DFT results

At the r2SCAN+rVV10 level, P$\bar{3}$m1 BaMg$_2$As$_2$ (10$\bar{1}$1)/P4$_2$/mnm TiO$_2$ (100) shows a W$_{sep}$ of 0.66 J m⁻², a shortest interatomic distance across the interface of 2.01 angstrom and an interfacial dipole energy of -1.52 eV. At the r2SCAN+rVV10 level, P$\bar{3}$m1 CaZn$_2$As$_2$ (10$\bar{1}$1)/Fm$\bar{3}$m NaCl (100) shows a W$_{sep}$ of 0.39 J m⁻², a shortest interatomic distance across the interface of 2.69 angstrom and an interfacial dipole energy of 0.60 eV. At the r2SCAN+rVV10 level, Pa$\bar{3}$ CuS$_2$ (100)/I4mm Pb$_2$ZrTiO$_6$ (110) [perovskite (100)] (remark: this method failed a lab check: work of separation) shows a W$_{sep}$ of 0.70 J m⁻². According to r2SCAN+rVV10, P2/c ScTaO$_4$ (010)/P$\bar{3}$m1 Rb$_2$PtC$_2$ (11$\bar{2}$0) has a W$_{sep}$ of 0.80 J m⁻², a shortest interatomic distance across the interface of 2.70 angstrom and an interfacial dipole energy of 1.14 eV. At the r2SCAN+rVV10 level, P6$_3$/mmc AuSn (10$\bar{1}$0)/I$\bar{4}$2d CuInS$_2$ (101) (remark: this method failed a lab check: work of separation) shows a W$_{sep}$ of 0.87 J m⁻². At the r2SCAN+rVV10 level, Ibam V$_6$Si$_5$ (010)/P6$_3$mc AlN (10$\bar{1}$0) (remark: this method failed a lab check: work of separation) shows a W$_{sep}$ of 2.36 J m⁻². According to r2SCAN+rVV10, P6$_3$/mmc BN (0001)/R$\bar{3}$m GeSb$_2$Te$_4$ (0001) has a W$_{sep}$ of 0.29 J m⁻², a shortest interatomic distance across the interface of 3.66 angstrom and an interfacial dipole energy of -0.28 eV. At the r2SCAN+rVV10 level, P6$_3$/mmc ZrNi$_3$ (0001)/P6$_3$/mmc V$_2$AlC (0001) shows a W$_{sep}$ of 4.72 J m⁻², a shortest interatomic distance across the interface of 2.33 angstrom and a work function of the film minus that of the substrate of -0.31 eV. According to r2SCAN+rVV10, R-3m RbTbSe2(10-14) on P212121 BeO2H2(101) has a W$_{sep}$ of 0.56 J m⁻², a shortest interatomic distance across the interface of 2.32 angstrom and an interfacial dipole energy of 0.41 eV. According to r2SCAN+rVV10, I4$_1$md TaP (101)/I$\bar{4}$2d ZnSnSb$_2$ (110) (remark: this method failed a lab check: work of separation) has a W$_{sep}$ of 1.63 J m⁻². At the r2SCAN+rVV10 level, Im$\bar{3}$m Na (110)/R3m InGaZnO$_4$ (11$\bar{2}$0) (remark: this method failed a lab check: work of separation) shows a W$_{sep}$ of 1.52 J m⁻². According to r2SCAN+rVV10, Pm$\bar{3}$m HfIr$_3$ (110)/P$\bar{6}$2m CaP (10$\bar{1}$0) (remark: this method failed a lab check: work of separation) has a W$_{sep}$ of 3.37 J m⁻². At the r2SCAN+rVV10 level, F$\bar{4}$3m CdTe (110)/R$\bar{3}$m RbNdSe$_2$ (10$\bar{1}$4) shows a W$_{sep}$ of 0.39 J m⁻², a shortest interatomic distance across the interface of 2.72 angstrom and an interfacial dipole energy of 0.87 eV. According to r2SCAN+rVV10, Fm$\bar{3}$m PtIn$_2$ (110)/Fm$\bar{3}$m YPo (100) has a W$_{sep}$ of 1.32 J m⁻², a shortest interatomic distance across the interface of 2.72 angstrom and a work function of the film minus that of the substrate of 1.14 eV. According to r2SCAN+rVV10, P$\bar{6}$m2 NbN (10$\bar{1}$0)/Pa$\bar{3}$ PdSb$_2$ (100) has a W$_{sep}$ of 0.98 J m⁻², a shortest interatomic distance across the interface of 2.14 angstrom and a work function of the film minus that of the substrate of 0.97 eV. At the r2SCAN+rVV10 level, F$\bar{4}$3m BP (111)A/F$\bar{4}$3m GaN (111)B, lattice match 4 shows a W$_{sep}$ of 4.68 J m⁻², a shortest interatomic distance across the interface of 1.59 angstrom and a dipole at the interface of 1.36 eV. At the r2SCAN+rVV10 level, Pb (111) on V-terminated V$_3$Si (001) (A15 structure) shows a W$_{sep}$ of 2.11 J m⁻², an effective work of adhesion min(W$_{sep}$, 2γ_metal) of 0.93 J m⁻², a wetting angle θ of 0 ° and a vertical distance across the interface of 1.68 angstrom. At the r2SCAN+rVV10 level, Pnma PtSi (011)/R$\bar{3}$m Sr$_2$NBr (0001) (remark: this method failed a lab check: work of separation) shows a W$_{sep}$ of 0.35 J m⁻². At the r2SCAN+rVV10 level, Pm$\bar{3}$m BaSnO$_3$ (110)/Fd$\bar{3}$m Gd$_2$Ti$_2$O$_7$ (110) shows a W$_{sep}$ of 1.45 J m⁻², a shortest interatomic distance across the interface of 1.81 angstrom and an interfacial dipole energy of 0.45 eV. According to r2SCAN+rVV10, R$\bar{3}$m B$_{13}$C$_2$ (01$\bar{1}$2)/Pmc2$_1$ AlGaN$_2$ (100) [wurtzite (11-20)] (remark: this method failed a lab check: work of separation) has a W$_{sep}$ of 4.13 J m⁻². At the r2SCAN+rVV10 level, Pt (111) on CeO$_2$ (110) (fluorite structure) (remark: this method failed a lab check: a work of adhesion's change between two substrates) shows a W$_{sep}$ of 1.27 J m⁻², an effective work of adhesion min(W$_{sep}$, 2γ_metal) of 1.27 J m⁻² and a wetting angle θ of 113 °. According to r2SCAN+rVV10, I4mm BaSrTi$_2$O$_6$ (100) [perovskite (110)]/R3c BiFeO$_3$ (11$\bar{2}$0) has a W$_{sep}$ of 2.63 J m⁻², a shortest interatomic distance across the interface of 1.91 angstrom and an interfacial dipole energy of -0.50 eV. At the r2SCAN+rVV10 level, R3m Ga$_3$PO$_7$ (11$\bar{2}$0)/P6$_3$/mmc LiO (10$\bar{1}$2) shows a W$_{sep}$ of 1.77 J m⁻², a shortest interatomic distance across the interface of 1.78 angstrom and an interfacial dipole energy of 2.01 eV. At the r2SCAN+rVV10 level, P6$_3$/mmc Al$_5$C$_3$N (0001)/I4$_1$/amd ZrSiO$_4$ (100) shows a W$_{sep}$ of 1.02 J m⁻², a shortest interatomic distance across the interface of 1.88 angstrom and an interfacial dipole energy of 0.28 eV.